* gaseous Al(NMe2), name: (dimethylamido)aluminium: ωB97X-D3(BJ) r(Al-N) 1.799 Å
* an isolated pair of neutral Mo and Os atoms, lowest electronic state found, relative to the separate atoms: scalar-relativistic PBE0 (remark: not checked against measurements) potential energy of interaction with the atoms 0.35 Å apart 10654.3 eV, potential energy of interaction with the atoms 0.4 Å apart 7304.5 eV, potential energy of interaction with the atoms 0.45 Å apart 5094.6 eV, potential energy of interaction with the atoms 0.5 Å apart 3593.9 eV, potential energy of interaction with the atoms 0.6 Å apart 1922.2 eV, potential energy of interaction with the atoms 0.7 Å apart 1102.0 eV
* amorphous In-Ga mixed oxide with a molar In-to-Ga ratio of 3:1, Ga atom (bonded to 4 O; 3.21 Å from the defect) at interstitial H (charge -1; as H on metal; nearest metals Ga at 1.5 Å, Ga at 3.0 Å, In at 3.0 Å, Ga at 3.1 Å and Ga at 3.2 Å): LAK on r²SCAN geometries (remark: such values missed their lab check; a learned potential made the glass; usually not the lowest form at this charge) ⁷¹Ga C_Q 19.0 MHz
* HfO2 [Pca21], F on O's site next to interstitial H, charge 0, at a 3-fold site of O, C1 symmetry, local vibrational mode: the 2nd highest of 3: RPBE at r²SCAN's lattice harmonic vibrational frequency 1233 cm-1